LDA predicts that an atomically thin sheet of triclinic In2SiS3 (space group P-1, no. 2) (2 layers) has an electron affinity χ of 3.06 eV.
r2SCAN gives orthorhombic CsCNSe (space group Pnma, no. 62) a cell volume per atom of 28.3 Å³ per atom.
HSEsol predicts that the (010) facet of monoclinic AuLa4Br5 (space group C2/m, no. 12) (8.1 Å film) has a WF of 2.93 eV.
r2SCAN predicts that a neutral Zn-site vacancy in tetragonal Zn4Mg4Ba3 (space group I-42m, no. 121) (33-atom cell) has a DOS within ~0.4 eV of EF of 0.757 states/eV per atom.
HSE12 gives the (100) surface of Mg2Zn3Te5 (space group I-4m2) (4.4 Å film) an ionization energy of 6.30 eV.
r2SCAN gives neutral Pd on the Fe site in a sheet of Pd2FeO6 (36-atom cell, from the pure elements) (remark: doubtful: the cells may differ in a second way, such as a distortion that only some of them made, so their differences needn't come from the stated change) an energy of formation of 1.79 eV.
optB88-vdW gives AuClF (space group C2/c) a cell volume per atom of 20.1 Å³ per atom.
PBEsol predicts that Bi at the Te position (6-fold site) in orthorhombic MnCaBaTe3 (space group Cmcm, no. 63) (1 in 18) (remark: not the ground state) has a substitution energy of 1.82 eV.
HSE06 predicts that the (100) facet of monoclinic BiKO2 (space group C2/c, no. 15) (15.9 Å film) has a calculated minimum direct band gap of 2.944 eV.
rMGGAC gives an atomically thin sheet of Bi2Se2Te (remark: doubtful) an ionization energy of 5.81 eV.
r2SCAN+D3(BJ) predicts that an atomically thin sheet of rhombohedral SnInTe (space group R-3m, no. 166) (2 layers) has a cleaving energy of 0.24 J/m^2.
MS0 gives MgPt6Sn (space group P4/mmm) a DOS within ~0.4 eV of EF of 0.572 states/eV per atom.
LDA gives trigonal GeSeTe (space group P3m1, no. 156) an elastic tensor component C13 of 34.94 GPa, an elastic tensor component C33 of 58.90 GPa, an elastic tensor component C44 of 12.19 GPa and a polycrystalline Poisson's ratio ν (Hill average) of 0.408.
r2SCAN+SOC predicts that the (0001) surface of Ba3MnN3 (space group P63/m) (5.4 Å film) has a net spin moment of 0.14 μ_B/atom.
MS-PBEl predicts that Ni4Bi2Sb2AsP3 (space group P1) has a DOS within ~0.4 eV of EF of 0.378 states/eV per atom.
r2SCAN predicts that a neutral Hg vacancy in CdHgSeTe (space group R3m) (28-atom cell, from the pure elements) has an energy of formation of 2.14 eV.